Cs2KAuF6 [Fm-3m, cubic], in the Cs2KCuF6 lattice by OFR2 (remark: doubtful: a missing or small moment may come from starting with too little spin, or none) => theoretical band gap 0.00 eV